half-Heusler MnNiSb(110) slab, 10.3 Å thick film
functional: DFT (LDA)
remark: doubtful: it includes the strain energy of another functional's geometry
surface energy: 1.58 J m⁻²

indium bismuthide (InBi) (P4/nmm), (100)-oriented surface, 12.2 Å thick film
functional: SevenNet-l3i5 (machine-learned potential)
surface energy: 0.31 J m⁻²

Mo₃Nb₂(010) slab (C2/m), 13.5 Å thick film
functional: DFT-PBEsol
surface energy: 2.93 J m⁻²

Ag2In3 (P-3m1), (10-10) surface, 12.2 Å film
functional: PET-OMat-S (machine-learned potential)
surface energy: 0.53 J m⁻²